First-principles data

| Compound | Symmetry | Case | Theory | Remark | Electronic DOS in a window of about ±0.2 eV centered on the Fermi energy [states/eV per atom] |
|---|---|---|---|---|---|
| hexagonal AlAuCa | P-62m, #189 | (10-10) surface plane, d_slab = 6.2 Å | SOGGA | doubtful | 0.538 |